First-principles data

* ErYO6Se (space group Cc, No. 9): r²SCAN+rVV10 (remark: 4f moments left out) magnetic moment per atom 0.00 μ_B/atom